DFT results

## MgZn2O3 (P-3m1), (10-10) surface, 10.4 Å film
AM05 results
ionization potential: 4.79 eV

## CeNiGa6 (P4/mmm), neutral Ni-on-Ga antisite (next to 5 Ga), 32-atom cell, from the pure elements
DFT-r2SCAN results
remark: doubtful: it includes the strain energy of another functional's geometry
formation energy: -0.89 eV

## Zr8Zn7Cu (Cmmm), intermediate pair
DFT-r2SCAN results
remark: doubtful
interaction energy of the pair (negative for attraction): 0.060 eV

## La3IrO7 (Cmcm)
DFT-r2SCAN results
density of states within about 0.4 eV of the Fermi level: 0.219 states/eV per atom
spin polarisation near the Fermi level: -79.57 %
largest spin moment on one atom: 0.955 μB